At the r2SCAN level, tetragonal TiNiRh2 in P42/mmc shows a bulk modulus of 239 GPa.
According to r²SCAN+rVV10, tetragonal Ag2MgSnSe4 in I-42m has a bulk modulus of 52 GPa.